Formula; Symmetry; System; Theory; Remark; Lattice thermal conductivity κ_L of an individual 100 nm crystallite along the a axis [W/mK]; Grain-interior phonon thermal conductivity parallel to b at 100 nm grain size [W/mK]; Phonon thermal conductivity in the c direction inside one 100 nm grain [W/mK]
CaLaNiFeO6; Pc; at 300 K; r²SCAN+U; -; 2.8; 2.5; 2.6
SmAsO4; I4_1/a; 600 K; r2SCAN; -; 3.8; 3.8; 2.8
ZnBr2; I4_1/acd; 300 K; r²SCAN+rVV10; -; 0.41; 0.41; 0.53
MnTiO3; R3c; 600 K; r²SCAN+U; -; 3.3; 3.3; 3.1
Ba3Fe2NbO9; P-3m1; 300 K; r²SCAN+U; "metallic, and in good metals electrons carry most of the heat; the lattice part leaves out scattering by electrons, so may be too high"; 3.4; 3.4; 3.3
MnAlCr2Se6; R3; 600 K; r2SCAN; "metallic, and in good metals electrons carry most of the heat; the lattice part leaves out scattering by electrons, so may be too high"; 1.7; 1.7; 2.1
K2Zr(IO3)6; R-3; 600 K; r2SCAN; -; 0.90; 0.90; 0.85
Rb2Pt3S4; Fmmm; at 300 K; r²SCAN+rVV10; -; 3.1; 2.6; 0.46